## HgAu2O(CO3) in P1, No. 1
r2SCAN+rVV10 results
net magnetic moment μ: 0.0 μB per atom

## K28H26O in R3m
r2SCAN+rVV10 results
net magnetic moment μ: 0.0 μB per atom

## RhCu9Al8 in P-3m1, No. 164
r2SCAN results
net magnetic moment μ: 0.0 μB per atom

## SrHf8C2N8 in P21/m, No. 11
r2SCAN results
net magnetic moment μ: 0.0 μB per atom

## Y4ZrNi25 in Cmmm
r2SCAN results
net magnetic moment μ: 0.3 μB per atom

## Rb8Sr8BiV7O32 in P1, No. 1
r2SCAN results
net magnetic moment μ: 0.0 μB per atom

## LaInSe2 in R-3m, No. 166
r2SCAN results
net magnetic moment μ: 0.0 μB per atom

## Zr3V3N in Fd-3m, No. 227
r2SCAN results
net magnetic moment μ: 0.0 μB per atom

## CsThIr4Si4 in P4/mmm, No. 123
r2SCAN+rVV10 results
net magnetic moment μ: 0.0 μB per atom

## CdGeO3 in C2/c, No. 15
HSE06 results
net magnetic moment μ: 0.0 μB per atom

## Na18MnV5Cl36 in P-1, No. 2
HSE06 results
remark: the magnetic order is undecided
net magnetic moment μ: 0.2 μB per atom

## BaIr2Zn3 in P6/mmm, No. 191
r2SCAN results
net magnetic moment μ: 0.0 μB per atom